First-principles data

With DFT (r2SCAN), we obtain for Sc<sub>6</sub>C<sub>2</sub>O (space group C2/m) (remark: metallic, and in good metals electrons carry most of the heat) a Pugh's ductility index (B/G) of 1.64, a longitudinal sound velocity v<sub>L</sub> of 7.10 km/s, a transverse sound velocity of 4.11 km/s, an average sound velocity of 4.56 km/s, a Debye temperature θ<sub>D</sub> of 531 K and a theoretical minimum κ<sub>L</sub> of 1.3 W/mK.
Calculations on Ti<sub>8</sub>RhPd<sub>3</sub> (space group P4/mmm) with DFT (r2SCAN) (remark: metallic, and in good metals electrons carry most of the heat) yield a Pugh's ductility index (B/G) of 2.32, a longitudinal sound velocity v<sub>L</sub> of 5.90 km/s, a transverse sound velocity of 3.09 km/s, an average sound velocity of 3.45 km/s, a Debye temperature θ<sub>D</sub> of 410 K and a theoretical minimum κ<sub>L</sub> of 1.1 W/mK.
With r2SCAN+rVV10, we obtain for La<sub>4</sub>GeAsS<sub>2</sub> (space group P2/m) (remark: metallic, and in good metals electrons carry most of the heat) a Pugh's ductility index (B/G) of 1.70, a longitudinal sound velocity v<sub>L</sub> of 4.78 km/s, a transverse sound velocity of 2.74 km/s, an average sound velocity of 3.05 km/s, a Debye temperature θ<sub>D</sub> of 300 K and a theoretical minimum κ<sub>L</sub> of 0.62 W/mK.
With DFT (r2SCAN), we obtain for CoGeS (space group P2<sub>1</sub>/c) a Pugh's ductility index (B/G) of 1.35, a longitudinal sound velocity v<sub>L</sub> of 6.59 km/s, a transverse sound velocity of 4.02 km/s, an average sound velocity of 4.44 km/s, a Debye temperature θ<sub>D</sub> of 545 K and a theoretical minimum κ<sub>L</sub> of 1.4 W/mK.